Computed values

Within HSE, Ge on Ti's site in tetragonal BaTiO3 (space group P4mm) (remark: the perfect host is probably unstable at 0 K; this charge state isn't settled) is found to have a shortest Ge–O separation, defect charge +2 of 1.76 angstrom, a displacement of Ge from the lattice site in charge state +2 of 0.44 angstrom, a shortest Ge–O separation, defect charge +1 of 1.81 angstrom, a displacement of Ge from the lattice site in charge state +1 of 0.23 angstrom, a shortest Ge–O separation, defect charge 0 of 1.84 angstrom and a displacement of Ge from the lattice site in charge state 0 of 0.03 angstrom.

A Ge_Sc center in bixbyite Sc2O3 (8a site, CN = 6 (O), d_avg = 2.12 Å) was studied in HSE, where its shortest Ge–O separation, defect charge +1 equals 1.94 angstrom, its displacement of Ge from the lattice site in charge state +1 equals 0.00 angstrom, its shortest Ge–O separation, defect charge -1 equals 2.25 angstrom and its displacement of Ge from the lattice site in charge state -1 equals 0.01 angstrom.

Within r²SCAN, a Ge_Pb center in O6 Pb2 Ti1 Zr1 (space group R3m, no. 160) (3a site, CN = 9 (O), d_avg = 2.77 Å) (remark: this charge state isn't settled) is found to have a shortest Ge–O separation, defect charge +2 of 1.81 angstrom, a displacement of Ge from the lattice site in charge state +2 of 1.54 angstrom, a shortest Ge–O separation, defect charge 0 of 1.95 angstrom and a displacement of Ge from the lattice site in charge state 0 of 0.56 angstrom.

Ge on Dy's site in Dy2O3 (space group Ia-3) (on the 8a site with 6 O neighbours at a mean 2.28 Å) was studied in HSE, where its shortest Ge–O separation, defect charge +1 equals 1.97 angstrom, its displacement of Ge from the lattice site in charge state +1 equals 0.00 angstrom, its shortest Ge–O separation, defect charge -1 equals 2.03 angstrom and its displacement of Ge from the lattice site in charge state -1 equals 0.25 angstrom.

Ge on Zn's site in Zn2SnO4 (space group P4122) (on the 4a site with 6 O neighbours at a mean 2.13 Å) was studied in r²SCAN, where its shortest Ge–O separation, defect charge +2 equals 1.89 angstrom and its displacement of Ge from the lattice site in charge state +2 equals 0.09 angstrom.

Within r²SCAN, a Ge_Ti center in rutile TiO2 is found to have a shortest Ge–O separation, defect charge +1 of 1.88 angstrom, a displacement of Ge from the lattice site in charge state +1 of 0.04 angstrom, a shortest Ge–O separation, defect charge 0 of 1.89 angstrom and a displacement of Ge from the lattice site in charge state 0 of 0.00 angstrom.

Substitutional germanium on the cerium site in ceria (CeO<sub>2</sub>) (space group Fm-3m) was studied in HSE (remark: this charge state isn't settled), where its shortest Ge–O separation, defect charge +4 equals 1.85 angstrom, its displacement of Ge from the lattice site in charge state +4 equals 0.77 angstrom, its shortest Ge–O separation, defect charge +3 equals 1.78 angstrom, its displacement of Ge from the lattice site in charge state +3 equals 0.80 angstrom, its shortest Ge–O separation, defect charge +2 equals 1.79 angstrom and its displacement of Ge from the lattice site in charge state +2 equals 0.63 angstrom.

A Ge_Zr center in Hf1 O4 Zr1 (space group P-1, no. 2) (alloy with ordered site occupancies) was studied in r²SCAN, where its shortest Ge–O separation, defect charge +2 equals 1.85 angstrom, its displacement of Ge from the lattice site in charge state +2 equals 0.45 angstrom, its shortest Ge–O separation, defect charge +1 equals 1.86 angstrom, its displacement of Ge from the lattice site in charge state +1 equals 0.35 angstrom, its shortest Ge–O separation, defect charge 0 equals 1.87 angstrom and its displacement of Ge from the lattice site in charge state 0 equals 0.22 angstrom.

A Ge_Ti center in cubic SrTiO3 (space group Pm-3m, no. 221) was studied in HSE (remark: this charge state isn't settled), where its shortest Ge–O separation, defect charge +2 equals 1.78 angstrom, its displacement of Ge from the lattice site in charge state +2 equals 0.26 angstrom, its shortest Ge–O separation, defect charge 0 equals 1.92 angstrom and its displacement of Ge from the lattice site in charge state 0 equals 0.00 angstrom.